Simulation summary

Fe2Ru9Cu in #123 by PET-OMat-S (machine-learned potential) → second-order elastic constant C44 168.4 GPa, Hill-averaged Poisson ratio 0.257, polycrystalline longitudinal sound velocity 6.080 km/s, speed of sound (shear waves, polycrystal) 3.477 km/s, Debye temperature from elastic constants 486.4 K